Calculated properties

## GaAl5N6 (P31m), biaxially strained by +2% in the (11-20) plane
mBJ results
computed Eg^dir: 4.468 eV